Calculated properties

Ta$_8$Co (I4/mmm, no. 139), -3% biaxial strain in the (001) plane
functional: PBEsol
volume: 16.3 Å3/atom

2H-silver aluminate, +6.75% shear strain between [0001] and [11-20]
functional: SOGGA11
m$_e$*: 0.51 mₑ

CaSnS$_2$ (P4/mmm, no. 123)
functional: PET-OMat-S (machine-learned potential)
remark: without LO-TO splitting
highest phonon wavenumber at q = 0 (without LO–TO splitting): 197 cm^-1

Pb$_4$Sn$_4$SeTe$_7$ (R3m, no. 160), at 6 GPa
functional: HSE06
calculated band gap: 0.26 eV

HgAl$_2$O$_4$ (P$\bar{4}$2m, no. 111)
functional: MACE-MPA-0 (machine-learned potential)
formation energy: -2.27 eV/atom

Zn$_3$CdS$_2$Se$_2$ (R$\bar{3}$m, no. 166)
functional: r2SCAN
formation energy: -0.60 eV/atom

VPd$_2$Cu (Fmmm, no. 69)
functional: OFR2
magnetic moment: 0.00 μB per atom

Cs$_2$Rb$_2$Mg$_4$Sb$_3$As (I4mm, no. 107)
functional: LDA
hole eff. mass (directional harmonic avg.): 0.479 mₑ

Ca$_2$RuBiO$_6$ (Fm$\bar{3}$m, no. 225)
functional: PBEsol
formation energy: -1.68 eV/atom

Cs2CdF4 (I4/mmm)
functional: HSE06
calculated band gap: 6.08 eV

RaAgSF (P4/nmm, no. 129), +3% uniaxial strain along [001]
functional: HSE06
volume: 22.7 Å3/atom

BaCaRh$_4$In$_2$ (P2/m, no. 10)
functional: PET-OMat-S (machine-learned potential)
formation energy: -0.30 eV/atom